Calculated properties

Compound & Space group & Functional & Result \\
\hline
Ga3Al2As4Sb & Cm & HSE06 hybrid DFT & calculated smallest direct gap 1.533 eV \\
GaAl$_4$N$_2$As$_3$ & I$\bar{4}$m2 & PET-MAD-S 1.6 (machine-learned potential) & bulk modulus 101 GPa \\